We ran ωB97X-D3(BJ) on the transition structure for formation of ZrHCl₃ and SiCl(CH₃)₃ via gas-phase ligand exchange of ZrCl₄ with SiH(CH₃)₃ (reaction path with spin multiplicity 1) and found that its magnitude of the imaginary frequency is 130 cm-1, its Zr-Si distance (additional bond between the two reactants) is 3.14 Å, its Zr-Si Mayer bond order (additional bond between the two reactants) is 0.21 and its total Hirshfeld charge on the first reactant's atoms is -0.10 e. We ran ωB97X-D3(BJ) on the transition state of the gas-phase oxidative addition Ir(MeCp) + H2O → IrH(MeCp)(OH) (triplet path) and found that its magnitude of the imaginary frequency is 1299 cm-1, its total Hirshfeld charge on the first reactant's atoms is 0.04 e and its net spin population on the first reactant's atoms is 1.72. When the transition state of the gas-phase reaction Si(CH3)3(NHSi(CH3)3) + Si(OH)(OSiH3)3 → Si(OH)(CH3)3 + Si(CH3)3(NHSi(OSiH3)3) (singlet path; second reactant: a molecular model of a lone silanol; surface modeled: silica) is calculated with ωB97X-D3(BJ), the magnitude of the imaginary frequency is 81 cm-1 and the total Hirshfeld charge on the first reactant's atoms is 0.15 e. We ran ωB97X-D3(BJ) on the transition state of the gas-phase ligand exchange TiCpCl3 + AlH3 → TiHCpCl2 + AlH2Cl (step 2 of the 2-step path with 2S+1 = 1) and found that its magnitude of the imaginary frequency is 53 cm-1, its Ti-Al distance (additional bond between the two reactants) is 3.26 Å, its Ti-Al Mayer bond order (additional bond between the two reactants) is 0.22 and its total Hirshfeld charge on the first reactant's atoms is 0.10 e. We ran ωB97X-D3(BJ) on the transition state for HF + Si(CH₃)(OSiH₃)₃ → CH₄ + SiF(OSiH₃)₃ in the gas phase (singlet path; second reactant: a molecular model of a methyl; surface modeled: a low-k organosilicate) and found that its magnitude of the imaginary frequency is 768 cm-1, its H-Si distance (additional bond between the two reactants) is 1.80 Å, its H-Si Mayer bond order (additional bond between the two reactants) is 0.17 and its total Hirshfeld charge on the first reactant's atoms is -0.09 e. When the transition structure for formation of WHF₅ and AlH₂F via gas-phase ligand exchange of WF₆ with AlH₃ (step 1 of the 2-step path with 2S+1 = 1) is calculated with ωB97X-D3(BJ), the magnitude of the imaginary frequency is 203 cm-1 and the total Hirshfeld charge on the first reactant's atoms is 0.19 e. When the transition state of the gas-phase abstraction Ru(C2H5)Cp(CO)2 + NH2 → Ru(C2H4)Cp(CO)2 + NH3 (reaction path with 2S+1 = 2) is calculated with ωB97X-D3(BJ), the magnitude of the imaginary frequency is 1622 cm-1, the total Hirshfeld charge on the first reactant's atoms is 0.09 e and the net spin population on the first reactant's atoms is 0.44. When the transition state of the gas-phase reaction Ru(EtCp)2 + Si(OH)(NH2)3 → Ru(OSi(NH2)3)(EtCp) + EtCpH (singlet path; second reactant: a molecular model of a silanol on nitride; surface modeled: silicon nitride; EtCpH: 1-ethylcyclopentadiene) is calculated with ωB97X-D3(BJ) (remark: another of the model's groups binds in the highest saddle, which may lie too low), the magnitude of the imaginary frequency is 1376 cm-1, the Ru-N distance (additional bond between the two reactants) is 2.18 Å, the Ru-N Mayer bond order (additional bond between the two reactants) is 0.42 and the total Hirshfeld charge on the first reactant's atoms is -0.01 e. When the transition state of the gas-phase addition MoOF4 + NH3 → Mo(NH2)(OH)F4 (singlet path) is calculated with ωB97X-V, the magnitude of the imaginary frequency is 1114 cm-1 and the total Hirshfeld charge on the first reactant's atoms is -0.07 e. When the saddle point for the gas-phase SiH₃N(CH₃)₂ + SiHCl₃ → CH₃N(CH₃)SiH₂SiCl₃ + H₂ silylation reaction (reaction path with spin multiplicity 1) is calculated with ωB97X-D3(BJ), the magnitude of the imaginary frequency is 1092 cm-1, the Si-H distance (additional bond between the two reactants) is 1.77 Å, the Si-H Mayer bond order (additional bond between the two reactants) is 0.18 and the total Hirshfeld charge on the first reactant's atoms is 0.10 e. When the transition state for the gas-phase addition reaction MoO₂I₂ + BH₃ → MoH(O)(BH₂O)I₂ (step 2 of the 2-step path with 2S+1 = 1) is calculated with ωB97X-D3(BJ), the magnitude of the imaginary frequency is 173 cm-1 and the total Hirshfeld charge on the first reactant's atoms is -0.06 e. When the saddle point of the gas-phase C₆H₅NH₂ + c-(OSiH₂OSiH₂OSiH₂) → C₆H₅NHSiH₂OSiH₂OSiH₂OH reaction (singlet path; second reactant: a molecular model of a siloxane ring of three Si; surface modeled: silica) is calculated with ωB97X-D3(BJ), the magnitude of the imaginary frequency is 246 cm-1 and the total Hirshfeld charge on the first reactant's atoms is 0.33 e.